According to HSE06, rhombohedral ZnB2GeO6 [R-3, no. 148] has a cell volume per atom of 8.8 Å³/atom. At the r²SCAN level, monoclinic AlSnGe2C3N [Pm, no. 6] shows an ω_max(Γ) of the simulation cell of 794.9 cm-1 and a mixing energy relative to AlSn3C3N and AlGe3C3N in the Pm structure of 53.26 meV atom⁻¹. According to SevenNet-0 (machine-learned potential), Rb2GeSeTe [P21/m] (remark: doubtful: it relaxed to a cell whose proportions differ from the given one's by over 8%) has a formation enthalpy of -0.82 eV atom⁻¹. According to r²SCAN, monoclinic Au2Al2SSe3 [C2, no. 5] has a cell volume per atom of 23.6 Å³/atom. At the GFN1-xTB (tight binding) level, trigonal Si7Ge9 [P3m1, no. 156] (+2.4% [0001] uniaxial strain) shows an E_strain of 5.238 meV atom⁻¹ and a stress along the uniaxial loading direction (positive for tension) of 2.963 GPa. At the HISS+SOC level, tetragonal Ta3In [P4/mmm, no. 123] shows a density of electronic states g(E) within roughly 0.2 eV on either side of the Fermi level of 0.473 states/eV per atom, a mean Fermi velocity ⟨v_F⟩ of 4.081 10⁵ m/s, a Hill-averaged shear modulus G_H of 91.57 GPa, a Young's modulus (Voigt–Reuss–Hill average) of 234.8 GPa, a single-crystal elastic constant C11 of 267.1 GPa and a single-crystal elastic constant C12 of 160.7 GPa. According to HSE06, α-PbBiVO5 (-1.5% [001] uniaxial strain) has a calculated lowest direct band-gap energy E_dir of 4.008 eV. According to r²SCAN, hexagonal Mg2ZnBN3 [P63/mmc, no. 194] has an average κ_L at 300 K of 31.61 W/m-K, a phonon thermal conductivity perpendicular to the c-axis at 300 K of 38.97 W/m-K, a phonon thermal conductivity along the c-axis at 300 K of 16.88 W/m-K and an average κ_L at 300 K (isotopically pure) of 34.44 W/m-K. According to TASK, tetragonal Ba3BN3 [P4/mmm, no. 123] has an effective mass of electrons of 0.47 mₑ. At the PBEsol level, hexagonal ScInSe2 [P63/mmc, no. 194] (biaxial ε_∥ = -2%, (0001) plane) (remark: without LO-TO splitting) shows an ω_max(Γ) of 304 cm-1. At the PBEsol+SOC level, hexagonal InSn [P-6m2, no. 187] shows a density of electronic states g(E) within roughly 0.2 eV on either side of the Fermi level of 0.522 states/eV per atom and a mean Fermi velocity ⟨v_F⟩ of 11.99 10⁵ m/s. According to PBEsol, orthorhombic In2B4N3P3 [C222, no. 21] has a formation enthalpy of -0.11 eV atom⁻¹.